Computed values

With DFT (r2SCAN), we obtain for cubic Cu4RhTi (space group F-43m, No. 216) a total EPC strength λ of 0.327 and an electronic MFP λe (T = 300 K) of 4.218 nm. Calculations on orthorhombic V3B4 (space group Immm, No. 71) (at the lattice parameters of Ti3B4) with DFT-PBEsol yield a total EPC strength λ of 0.343 and an electronic MFP λe (T = 300 K) of 5.719 nm. With DFT (r2SCAN), we obtain for cubic AuCa4 (space group Pm-3m, No. 221) a total EPC strength λ of 0.178 and an electronic MFP λe (T = 300 K) of 14.27 nm. With DFT (r2SCAN), we obtain for cubic Rh7Ta (space group Fm-3m, No. 225) a total EPC strength λ of 0.467 and an electronic MFP λe (T = 300 K) of 6.255 nm. With DFT (r2SCAN), we obtain for orthorhombic W2B3 (space group Imm2, No. 44) a total EPC strength λ of 0.447 and an electronic MFP λe (T = 300 K) of 8.856 nm. Calculations on monoclinic TiTaGe2Si2 (space group C2/m, No. 12) with DFT (r2SCAN) yield a total EPC strength λ of 0.457 and an electronic MFP λe (T = 300 K) of 6.577 nm. Calculations on orthorhombic Pd4NbHf (space group Pmmm, No. 47) (at the lattice parameters of TaNbPd4) with DFT-PBEsol yield a total EPC strength λ of 0.367 and an electronic MFP λe (T = 300 K) of 7.676 nm. Calculations on orthorhombic ZnRhSr2 (space group Amm2, No. 38) with DFT (r2SCAN) yield a total EPC strength λ of 0.230 and an electronic MFP λe (T = 300 K) of 9.923 nm.